Calculated properties

In-Ga-Zn oxide (amorphous, 1:3:6 metal atomic ratio), O atom (neighbours Zn at 1.90 Å (which has 3 O), Zn at 1.95 Å (4 O), Zn at 1.98 Å (4 O), Zn at 2.04 Å (4 O); 2.84 Å from the defect) at interstitial H (charge -1; as H on metal; nearest metals Zn at 1.6 Å, Zn at 1.7 Å, Zn at 2.8 Å, Zn at 2.8 Å and Ga at 2.9 Å); LAK on r²SCAN geometries (remark: such values missed their lab check; a learned potential made the glass; usually not the lowest form at this charge; includes a lasting rearrangement of the glass; the sign means little, as η is near 1); ¹⁷O QCC (C_Q): -1.18 MHz; quadrupolar asymmetry: 0.94
the reaction MoCp2Cl2* + SiH3* → MoCp2Cl* + SiH3Cl* on Mo(110); harmonic transition-state theory on optB88-vdW//rev-vdW-DF2 (remark: the same calculation in rev-vdW-DF2 missed its lab check on barriers; an adsorbate's ring lies on the surface, and has nearly left its metal; the barrier may be far too high, as the path may not begin at the reactant's lowest pose; only an estimate, as no saddle converged); log10 of the site-normalized backward rate constant in s⁻¹ at unit coverages, 300 °C: -20.2
pristine Ta(110), ordered monolayer of the carboxylic acid C3H6O2 (R-COOH → RCOO* + ½ H2, R = ethyl), grafting density 3.72 molecules/nm², 2 per simulation cell; r²SCAN+rVV10 on rev-vdW-DF2 geometries (remark: not checked against measurements); bare-substrate work function: 5.01 eV
cubic Y2O3 (space group Ia-3, No. 206), F-Zr pair (F_O–Zr_Y), charge +1, spin 1/2, on the Y site with 6 O at a mean 2.28 Å, about C1 symmetry, nucleus: O with 4 Y at 2.24 to 2.32 Å, 3.9 Å from the atom with the most spin; DD-PBE0 on HSE06 geometries; ¹⁷O isotropic hyperfine coupling constant: -8.54 MHz; ¹⁷O anisotropic hfi parameter (A∥ − a)/2: -1.93 MHz; e²qQ/h for ¹⁷O: -0.66 MHz; local spin population from Voronoi analysis: 0.032 electrons
HCOOH* → COOH* + H* on Ru(0001) with 1.3 2,3-dimethylbutadiene molecules per nm² preadsorbed, 1.59 nm² cell, dmbd: 2,3-dimethylbutadiene; rev-vdW-DF2 (remark: not checked against measurements); ΔrE for separately adsorbed species: -0.95 eV
rutile cell of 16 TiO2 formula units in which 1 Zn and 2 Sb occupy Ti sites, most stable of the configurations considered, sp. gr. P1, a ≤ b (ideal rutile axes), single domain at 0 K, cell fixed at its stress-free shape and volume; r²SCAN+rVV10 with PBEsol's Born charges and ε∞ (remark: this method missed its lab check; the rutile cell can't hold a distortion that may lower it; functionals disagree on whether it's polar; the cell is polar, so this may be a frozen ferroelectric's response; its symmetry isn't settled; undoped rutile TiO2 comes out much too soft); effective dielectric constant along the c axis over a ±1 MV/cm field range: 226; polarization change ΔP from 0 to 1 MV/cm along the stiffer of the ±c directions: 18.88 μC/cm²; energy-storage density W at E = 1 MV/cm (E ∥ c, stiffer polarity): 6.81 J/cm³; ΔPc at 1 MV/cm (E ∥ c, softer sense): 20.88 μC/cm²; volumetric energy density stored on charging to 1 MV/cm along c with the softer bias polarity: 7.73 J/cm³
In-Ga-Zn oxide (amorphous, 3:2:1 metal atomic ratio), Ga atom (bonded to 5 O at 1.86 to 2.21 Å), quenched, defect-free, sample ID 3; r2SCAN meta-GGA (remark: such values missed their lab check; a learned potential made the glass); ⁷¹Ga C_Q: 18.0 MHz; quadrupolar asymmetry: 0.69
amorphous Al2O3 with a surface OH density of 7.2 nm⁻², band of the O-H stretch of weakly hydrogen-bonded OH bonded to Al (one mode per cell) at the reacting site after the step O-H* + HfCl4 → O-HfCl3* + HCl, supercell cross-section 1.1 nm²; DFT (PBEsol) (remark: such values missed their lab check in r2SCAN+rVV10; one small patch, and a learned potential made the glass; other bonds also changed, which the equation doesn't show; the product may have lower forms); harm. freq.: 3643 cm^-1
HfSiO4 (space group I4_1/amd, No. 141), F-La pair (F_O–La_Hf), charge 0, atom: Hf with 7 O at 2.06 to 2.34 Å and 1 F at 2.43 Å, 2.4 Å from the defect; r2SCAN meta-GGA; Hf Bader charge q (ground state): 2.73 e; Δq_Bader(Hf) relative to the pristine bulk: -0.01 e
an extra Ge atom in hydrogenated amorphous carbon (a-C:H) with 36% H, charge 0, mean over cells; r²SCAN+rVV10 on r²SCAN geometries (remark: not checked against measurements; the glass is a bond-switching model; an electronic state is unsure; charge or spin leaves the guest in some cells; a lower path may be missing; the glass settles at the lowest site, which raises the barrier); energy barrier to migrate 10 Å from the most stable site: 2.64 eV
monoclinic HfO2 (space group P21/c), Sr on Hf's site, charge -1, spin 1/2, about C1 symmetry, nucleus: Hf with 7 O at 2.02 to 2.43 Å, 2.02 Å from the atom with the most spin; PBEsol on HSE06 geometries (remark: this charge is never the stable one; the isotropic part lacks core polarization); ¹⁷⁷Hf Fermi contact hyperfine interaction: -16.7 MHz; ¹⁷⁷Hf anisotropic hyperfine parameter b (A∥ = a + 2b): -0.70 MHz
gas-phase protolysis Cu(dmap)2 + HN(CH3)2 → Cu(N(CH3)2)(dmap) + Hdmap, Hdmap: 1-dimethylamino-2-propanol, dmap: 1-dimethylamino-2-propoxide; transition-state theory with Eckart tunneling on PW6B95-D3(BJ)//ωB97X-D3(BJ) (remark: the same calculation in ωB97M-V missed its lab check on rates); log10 of the high-pressure-limit rate constant (cm³ molecule⁻¹ s⁻¹) at 100 °C: -21.9; log10 of the high-pressure-limit rate constant (cm³ molecule⁻¹ s⁻¹) at 200 °C: -20.5; log10 of the high-pressure-limit rate constant (cm³ molecule⁻¹ s⁻¹) at 300 °C: -19.5; log10 of the high-pressure-limit rate constant (cm³ molecule⁻¹ s⁻¹) at 400 °C: -18.8
elementary step SiH3CH3* → CH3* + SiH3* on the Si-terminated tetragonal WSi2(112) slab bearing 14.5 additional Si adatoms per nm², cell cross-section 1.24 nm^2; harmonic transition-state theory on r²SCAN+rVV10//rev-vdW-DF2 (remark: the same calculation in rev-vdW-DF2 missed its lab check on clean surfaces' barriers; the surface itself rearranges; the layer rearranges into a lower form than its reference; the search may have missed a lower arrangement of the layer); log10 of the fraction of gas-phase collisions with the surface that lead to reaction at 300 °C: -14.3
pristine GaN(10-10), ordered monolayer of the amine C10H6F17N (R-NH2 → RNH2*, R = 1H,1H,2H,2H-perfluorodecyl), grafting density 2.43 molecules/nm², 2 per simulation cell; optB88-vdW on rev-vdW-DF2 geometries (remark: not checked against measurements; protons moved, so the layer isn't quite the equation's product); reaction energy per molecule relative to the uncoated surface and gas-phase molecules (negative = favorable): -3.33 eV
In-Ga-Zn oxide (amorphous, 3:1:1 metal atomic ratio), In atom (neighbours O at 2.03, 2.24, 2.28, 2.33 and 2.33 Å; H at 1.86 Å; nearest metal Ga at 3.15 Å; 1.86 Å from the defect) at interstitial H (charge -1; as H on metal; nearest metals In at 1.9 Å, In at 1.9 Å, Ga at 3.2 Å, Ga at 3.3 Å and Ga at 3.3 Å); HSE06 ΔSCF on r²SCAN geometries (remark: not checked against measurements; a learned potential made the glass; usually not the lowest form at this charge; without the cell's charged background, about 0.2 eV higher per unit of positive charge); ΔBE(In 3d) relative to the In mean in the defect-free film: 0.01 eV
H-decorated N_Si near the (001) Si–Si2N2O interface, Si side of interface 1, d = 3.9 Å; TASK (remark: one site in one model; shallow levels aren't counted; includes a wider rearrangement of the stack); stable charge state q for EF = EV (Si): 1 e; stable defect charge at the n-type limit of the Si gap (EF = E_CBM): 0.00 e
fluorine diffusion along the CSL heterointerface of Mo(110) and Ti-terminated TiN(111), lattices matched 14:13 by surface cells, in-plane rotation 0.8°, TiN lattice strained to fit by 0.2% and -2.7%; r2SCAN meta-GGA (remark: this method missed its lab check; an idealized interface); energy change on segregation from the lowest-energy site in bulk Mo (negative if energetically favourable): -3.04 eV
a-HfO2/a-Al2O3 stack, model's 11 O atoms bonded to two Al and one Hf in the amorphous Al2O3 in a stack; PBEsol on HSE06 geometries (remark: atoms' shifts narrowly missed their lab check; one small model of the interface); average initial-state oxygen 1s core-level binding energy shift with respect to the mean line position within the amorphous Al2O3: 0.26 eV; lowest initial-state O 1s BE shift with respect to the average line position inside the a-Al2O3: -0.30 eV; highest initial-state O 1s CLS from the average line in the interior of the amorphous Al2O3: 0.71 eV
zinc-blende InP, Nb-on-In substitution, overall spin moment 0 μB when the defect charge is +2, 1 μB when it is +1; DD-r²SCAN + one-dimensional multiphonon theory with HSE06 coupling (remark: other routes probably dominate; such values missed their lab check badly, and real capture can be far faster); direct nonradiative multiphonon hole capture cross section at T = 300 K, initial charge state +1: 4.1e-20 cm²
diamond (C), divacancy (V2) (V_C–V_C), overall spin moment 1 μB when the defect charge is +1, 2 μB when it is 0; DD-r²SCAN (remark: the spin is unsure; such values missed their lab check); reorganisation energy λ for q = +1, starting at the q = 0 equilibrium geometry: 0.10 eV; dimensionless Huang–Rhys coupling constant S for the defect relaxing in charge state +1 from its charge 0 geometry: 1.3; effective phonon energy ħΩ in charge state +1, along the +1/0 configuration coordinate: 76 meV; reorganisation energy λ for q = 0, starting at the q = +1 equilibrium geometry: 0.11 eV; dimensionless Huang–Rhys coupling constant S for the defect relaxing in charge state 0 from its charge +1 geometry: 1.3; effective phonon energy ħΩ in charge state 0, along the +1/0 configuration coordinate: 82 meV
Rh cluster with 2 atoms on H-covered Si(111), at one H per top Si atom, lowest energy found, reactions with the surface allowed; r²SCAN+rVV10 (remark: an atom lies within the surface; the lowest form lies wholly beneath the top layer; it reacts with the surface, and a lower structure may well be missing); nearest-neighbour distance to surface Si: 2.35 Å
YF3(010) slab, reaction Y* + 3 F* + 2 SiI4(g) → Y vacancy + YFI2(g) + 2 SiFI3(g) at a top Y atom (originally bonded to 8 F), 1.66 nm^2 surface supercell; RPBE//r²SCAN+rVV10 (remark: r2SCAN+rVV10 missed its lab check on which materials etch); overall reaction energy per removed atom: 2.80 eV
O vacancy in the vicinity of the a-SiO2/a-La2O3 interface, interface 1, depth 3.3 Å into a-SiO2, 2 silicon neighbors; HISS (remark: one site in one model; not converged with the cell's size; the same calculation in HSE06 missed its lab check); effective electron correlation energy, U_eff, of the defect in charge state -1: -0.81 eV
clean (0001)-oriented β-Si3N4 surface, etch step CHF3(g) → CHF (on 1 N) + 2 F (each on 1 Si), with the surface's Si-N parted, and Si-N and Si-N formed (CHF3 breaking its C-F bond), supercell cross-section 1.50 nm²; rev-vdW-DF2//r²SCAN+rVV10 (remark: not checked against measurements; the surface is metastable, as it has a lower form); product energy relative to the separated reactants: -5.39 eV